DFT results

Cu interstitial near the SiO2/Si3N4 interface, 0.5 Å into the amorphous SiO2 from interface 2, bonded to 2 N + 2 O at charge +2, bonded to 1 N + 1 O + 2 Si at charge -1 | r2SCAN (remark: one site in one model; shallow levels aren't counted; its depth differs with its charge) | energetically favored charge state with the Fermi level at the top of the valence band of amorphous Si3N4 1 e | stable charge state at the CBM of amorphous Si3N4 -1 e